| Crystal | Space group | Method | Result |
|---|---|---|---|
| In2PaCl6 | P21/c, No. 14 | r²SCAN+rVV10 shifted to the HSE06 gap | zero-frequency electronic refractive index 1.89; ε_∞ 3.55; n(589 nm) 1.93; Δn(λ → ∞) 0.010; optical birefringence at 589 nm 0.011; Abbe value 29 |
| Ba3IrN3 | P63/m, No. 176 | r²SCAN | n(Ba 5p) per atom summed over filled states 6.0; occupied Ba 5p band centre relative to E_F -13.61 eV; n(Ir 5d) per atom summed over filled states 6.9; occupied Ir 5d band centre relative to E_F -4.42 eV; n(N 2p) per atom summed over filled states 4.3; occupied N 2p band centre relative to E_F -3.60 eV |